First-principles data

Calculations on orthorhombic Ge₂SiN₄ in Imma, No. 74 with GGA-PBE yield a lattice constant a of 5.736 Å, a unit-cell edge length b of 5.765 Å, a c of 8.138 Å, a density of 5.662 g/cc, an average distance from each atom to its closest neighbor of 1.913 Å and a minimum first-shell coordination distance d_min of Ge of 1.888 Å.
With GGA-PBE, we obtain for monoclinic InGaO3 in C2/m (at 5 GPa) a lattice constant a of 12.97 Å, a unit-cell edge length b of 3.242 Å, a c of 6.031 Å, a density of 6.220 g/cc, an average distance from each atom to its closest neighbor of 1.909 Å and a minimum first-shell coordination distance d_min of O of 1.836 Å.